Computed values

Task: estimate the DFT (PBE) result for CaCS3 (R-3c) (remark: doubtful: it includes the strain energy of another functional's geometry).
Answer: formation energy -0.61 eV/atom

Q: What does DFT (PBE) give for TaIrNiAl (P4mm) (remark: doubtful: it includes the strain energy of another functional's geometry)?
A: The formation energy is -0.60 eV/atom.

Task: estimate the r2SCAN meta-GGA result for SiVW (#216).
Answer: formation energy 0.52 eV/atom

Task: estimate the DFT (PBEsol) result for HfPtSi (#216).
Answer: formation energy -1.04 eV/atom

Q: What does MACE-MPA-0 (machine-learned potential) give for GePt2Si (#99)?
A: The formation energy is -0.47 eV/atom.

Q: What does PET-MAD-S 1.6 (machine-learned potential) give for In2Sr (#194)?
A: The formation energy is -0.62 eV/atom.

Q: What does rSCAN give for δ-H2Ti (remark: doubtful: it includes the strain energy of another functional's geometry)?
A: The formation energy is -0.57 eV/atom.
Experiment gives it a formation enthalpy of -144 kJ/mol, or -0.497 eV/atom (cubic, 298 K).

Task: estimate the DFT (PBEsol) result for CHfSiZr (#123).
Answer: formation energy -0.44 eV/atom

Task: estimate the r²SCAN+D3(BJ)-ATM+SOC result for GeLiY (#186).
Answer: formation energy -0.84 eV/atom

Q: What does DFT (PBEsol) give for AlHfN3Zr (#107)?
A: The formation energy is -1.56 eV/atom.

Q: What does SevenNet-0 (machine-learned potential) give for Ir2P (Fm-3m)?
A: The formation energy is -0.41 eV/atom.

Q: What does DFT (PBEsol) give for C40 CrSi2 (#180)?
A: The formation energy is -0.47 eV/atom.
Experimentally, CrSi2 (P6222) has a formation enthalpy of -23.1 kcal/mol (298 K).